Calculated properties

crystal & space group & case & theory & calculated band gap [eV] \\
\hline
monoclinic HgCN2 & P21/c & -0.5% (001) biaxial strain & HSE06 & 3.03 \\